melt-quenched amorphous InGaZnO4 (quench rate 270 K/ps), O atom (bonded to 3 In and 1 Zn; 2.83 Å from the defect) at an O vacancy (charge +2; the missing O was bonded to 2 In and 2 Zn; nearest metals In at 2.4 Å, Zn at 2.4 Å, In at 2.4 Å, Zn at 2.5 Å and Zn at 3.2 Å)
functional: r2SCAN
remark: not checked against measurements; a learned potential made the glass; without the cell's charged background, about 0.2 eV higher per unit of positive charge; with the core hole its sign may differ
initial-state O 1s binding energy relative to the average for oxygen in the defect-free film: 0.47 eV
ΔEB(O 1s, initial state) with respect to the same site in the defect-free cell: 0.04 eV

amorphous In-Ga-Zn oxide (In:Ga:Zn = 10:1:1), O atom (bonded to 3 In; 2.26 Å from the defect) at an O vacancy holding two H (charge +2; as one H on metal and a hydroxyl; the missing O was bonded to 4 In; nearest metals In at 2.1 Å, In at 2.2 Å, In at 2.3 Å, In at 2.3 Å and In at 3.4 Å)
functional: r2SCAN
remark: not checked against measurements; a learned potential made the glass; without the cell's charged background, about 0.2 eV higher per unit of positive charge; with the core hole its sign may differ
initial-state O 1s binding energy relative to the average for oxygen in the defect-free film: 0.17 eV
ΔEB(O 1s, initial state) with respect to the same site in the defect-free cell: 0.32 eV

amorphous In-Ga-Zn-O (In:Ga:Zn = 1:4:1), O atom (of a hydroxyl; neighbours Ga at 1.86 Å (which has 4 O), Zn at 1.93 Å (4 O); H at 0.994 Å; 0.99 Å from the defect) at interstitial H (charge -1; as a hydroxyl; nearest metals Ga at 2.4 Å, Zn at 2.6 Å, In at 2.8 Å, In at 2.9 Å and Ga at 3.2 Å)
functional: r2SCAN
remark: not checked against measurements; a learned potential made the glass; metals trap two of the electrons, and in HSE06 such forms are almost never as stable as charge +1; without the cell's charged background, about 0.2 eV higher per unit of positive charge; with the core hole its sign may differ
initial-state O 1s binding energy relative to the average for oxygen in the defect-free film: 0.16 eV
ΔEB(O 1s, initial state) with respect to the same site in the defect-free cell: 0.48 eV

amorphous In-Ga oxide (In:Ga = 1:1), O atom (neighbours Ga at 1.98 Å (which has 5 O), In at 2.18 Å (6 O), In at 2.24 Å (6 O), In at 2.45 Å (4 O); 3.63 Å from the defect) at an O vacancy holding one H (charge -1; as H on metal; the missing O was bonded to 3 In; nearest metals In at 1.7 Å, In at 1.9 Å, In at 2.4 Å, Ga at 3.4 Å and In at 3.4 Å)
functional: r2SCAN
remark: not checked against measurements; a learned potential made the glass; metals trap two of the electrons, and in HSE06 such forms are almost never as stable as charge +1; without the cell's charged background, about 0.2 eV higher per unit of positive charge; with the core hole its sign may differ
initial-state O 1s binding energy relative to the average for oxygen in the defect-free film: -0.12 eV
ΔEB(O 1s, initial state) with respect to the same site in the defect-free cell: -0.23 eV

amorphous In-Ga-Zn-O (In:Ga:Zn = 3:1:2), O atom (bonded to 3 In and 1 Zn; to 2 In and 2 Zn without the defect; 3.19 Å from the defect) at interstitial H (charge -1; as a hydroxyl; nearest metals Zn at 2.4 Å, Zn at 2.4 Å, In at 2.6 Å, In at 2.7 Å and In at 2.9 Å)
functional: r2SCAN
remark: not checked against measurements; a learned potential made the glass; the structure isn't a minimum in HSE06; it may ionize in a larger cell; metals trap two of the electrons, and in HSE06 such forms are almost never as stable as charge +1; includes a lasting rearrangement of the glass; without the cell's charged background, about 0.2 eV higher per unit of positive charge; with the core hole its sign may differ
initial-state O 1s binding energy relative to the average for oxygen in the defect-free film: -0.18 eV
ΔEB(O 1s, initial state) with respect to the same site in the defect-free cell: -0.32 eV